Computed values

| Formula | Space group | Case | Theory | Remark | Result |
|---|---|---|---|---|---|
| CaAu4Al2 | I4/mmm | - | r2SCAN | - | magnetic moment 0.0 μB per atom |
| MgSb2 | No. 71 | - | r2SCAN+rVV10 | - | bulk modulus 57 GPa |
| AgAsSe | Pnma | - | r2SCAN | - | density 5.66 g/cm³; energy above competing phases 31 meV/atom; cohesive energy 2.84 eV/atom; states at Fermi level 0.07 per eV per atom |
| Sr5Sn2As6 | No. 55 | - | HSE06 | - | calculated least direct gap 0.73 eV |
| Cd5Te4S | R3m | - | r2SCAN | - | density 5.54 g/cm³; energy above competing phases 32 meV/atom; cohesive energy 2.32 eV/atom |
| LiCaN | No. 62 | temperature: 300, mass of: Li, mass: 1.0 | Boltzmann equation in r2SCAN, with Li's mass set to 1 | - | mean lattice thermal conductivity at 300 K by the Boltzmann equation in r2SCAN, with one element's mass changed 12.30 W/(m K); lattice thermal conductivity in its best direction at 300 K by the Boltzmann equation in r2SCAN, with one element's mass changed 16.35 W/(m K); lattice thermal conductivity in its worst direction at 300 K by the Boltzmann equation in r2SCAN, with one element's mass changed 9.61 W/(m K); ratio of the best direction's lattice thermal conductivity to the worst's at 300 K by the Boltzmann equation in r2SCAN, with one element's mass changed 1.70; mean lattice thermal conductivity with one isotope of each element at 300 K by the Boltzmann equation in r2SCAN, with one element's mass changed 12.63 W/(m K); mean width of the phonons, as a share of their frequency, at 300 K by the Boltzmann equation in r2SCAN, with one element's mass changed 1.31 % |
| VMoO5 | P4/n | temperature: 300, mass of: Mo, mass: 300.0 | Boltzmann equation in r2SCAN+U+rVV10, with Mo's mass set to 300 | without scattering by spins | lattice thermal conductivity along b at 300 K by the Boltzmann equation in r2SCAN+U, with one element's mass changed 6.51 W/(m K); lattice thermal conductivity along c at 300 K by the Boltzmann equation in r2SCAN+U, with one element's mass changed 2.72 W/(m K) |
| LaIrO3 | No. 62 | - | strained cells' levels (r2SCAN, without spin-orbit coupling) | - | electrons' deformation potential 5.5 eV |
| CuGeON | Pmc21 | - | an optimally tuned hybrid (PBE-based) | - | tuned share of exact exchange at short range 28.7 %; spread of the Wannier function that it's tuned on 0.65 Å² |
| wolframite InTaO4 | P2/c | gap: HSE06, wavelength: 589, thickness: 500 | r2SCAN with independent particles and HSE06's gap | - | spread of the onset of absorption between polarisations 0.13 eV; absorption coefficient at 589 nm 0.00 per μm; limiting solar efficiency of a film 500 nm thick 0.0 %; electronic permittivity by independent particles 4.23; Abbe number 35.8 |
| Ni4TiGeO8 | No. 216 | - | Boltzmann equation in r2SCAN+U | - | share of the lattice thermal conductivity that is tunnelling between modes in r2SCAN+U at 300 K 1.7 %; mean width of the phonons, as a share of their frequency, in r2SCAN+U at 300 K 1.1 % |
| In5SnAs3Te | P1 | temperature: 300, mass of: As, mass: 121.8 | Boltzmann equation in r2SCAN+rVV10, with As's mass set to 121.8 | without scattering by electrons | lattice thermal conductivity along b at 300 K by the Boltzmann equation in r2SCAN, with one element's mass changed 6.28 W/(m K); lattice thermal conductivity along c at 300 K by the Boltzmann equation in r2SCAN, with one element's mass changed 6.44 W/(m K) |